optB88-vdW gives Pt4Pd2Ge3 (space group Amm2) an electronic density of states near the Fermi level (within about 0.2 eV) of 0.268 states/eV per atom. LDA gives bcc cadmium an electronic density of states near the Fermi level (within about 0.2 eV) of 0.413 states/eV per atom. WC gives B1 scandium nitride (+1.2% [110] uniaxial strain) an electronic density of states near the Fermi level (within about 0.2 eV) of 0.028 states/eV per atom. LDA gives NbVC (space group P3m1) an electronic density of states near the Fermi level (within about 0.2 eV) of 0.636 states/eV per atom and an average electron speed at the Fermi level of 2.429 10⁵ m/s. GGA-PBE predicts that TaCo2Al (space group P4/mmm) has an electronic density of states near the Fermi level (within about 0.2 eV) of 0.740 states/eV per atom, an average electron speed at the Fermi level of 3.621 10⁵ m/s, a Voigt–Reuss–Hill shear modulus of 90.22 GPa, a VRH-averaged elastic modulus E of 235.3 GPa, an elastic stiffness coefficient c11 of 303.5 GPa and an elastic stiffness coefficient c12 of 148.1 GPa. GGA-PBEsol gives CrTiCN (space group R3m) an electronic density of states near the Fermi level (within about 0.2 eV) of 0.694 states/eV per atom, an average electron speed at the Fermi level of 2.597 10⁵ m/s, a spin polarization around the Fermi energy of 44.18 % and a maximum site-projected spin moment of 1.675 μB. vdW-DF predicts that germanium (space group Ia-3) has an electronic density of states near the Fermi level (within about 0.2 eV) of 0.223 states/eV per atom, a Voigt–Reuss–Hill shear modulus of 32.49 GPa, a VRH-averaged elastic modulus E of 78.51 GPa and an E − E(diamond structure) of 154.0 meV/atom. As measured, Ge (Fd-3m) has a Young's modulus of 128 GPa. As measured, Ge (diamond cubic, Fd-3m) has a shear modulus of 52 GPa (300 K, square root of c44(c11-c12)/2 from single-crystal constants). GGA-PBE predicts that InGaNSb (space group Pmm2) has an electronic density of states near the Fermi level (within about 0.2 eV) of 0.307 states/eV per atom and an average electron speed at the Fermi level of 7.105 10⁵ m/s. GGA-PBEsol gives ZrTa3Si4 (space group Pmm2) an electronic density of states near the Fermi level (within about 0.2 eV) of 0.465 states/eV per atom. WC predicts that HfWTi3C5 (space group R3m) has an electronic density of states near the Fermi level (within about 0.2 eV) of 0.240 states/eV per atom. GGA-PBE gives NbMoN2 (space group P-6m2) (+2% (0001) biaxial strain, out-of-plane dimension fixed) an electronic density of states near the Fermi level (within about 0.2 eV) of 0.500 states/eV per atom, an average electron speed at the Fermi level of 3.611 10⁵ m/s, an E_strain of 19.48 meV/atom and a ⟨σ_∥⟩ (tension positive) of 14.11 GPa. PW91 gives MgAu2SnSe4 (space group C2/m) an electronic density of states near the Fermi level (within about 0.2 eV) of 0.360 states/eV per atom. GGA-PBE gives MoSn2S3Se3 (space group P3m1) (remark: doubtful) an electronic density of states near the Fermi level (within about 0.2 eV) of 0.224 states/eV per atom. vdW-DF-cx predicts that VNbSe4 (space group P-6m2) (+0.8% equibiaxial strain in (0001)) has an electronic density of states near the Fermi level (within about 0.2 eV) of 0.596 states/eV per atom, a spin polarization around the Fermi energy of -11.23 % and a maximum site-projected spin moment of 0.895 μB. SCAN gives CsCl-type LaMg an electronic density of states near the Fermi level (within about 0.2 eV) of 1.016 states/eV per atom and an average electron speed at the Fermi level of 3.612 10⁵ m/s. GGA-PBE gives Fe3Pt2Ni5 (space group C2/m) (+4.5% equibiaxial strain in (001)) an electronic density of states near the Fermi level (within about 0.2 eV) of 1.208 states/eV per atom, a spin polarization around the Fermi energy of -67.58 %, a maximum site-projected spin moment of 2.905 μB, an E_strain of 26.85 meV/atom and a ⟨σ_∥⟩ (tension positive) of 6.330 GPa.